{"formula": "HfTiTa2Cr2", "sg": "C2/m", "xc": "SevenNet-0 (machine-learned potential)", "mixing energy relative to TiTaCr and HfTaCr in the Imma structure [meV per atom]": -2.067}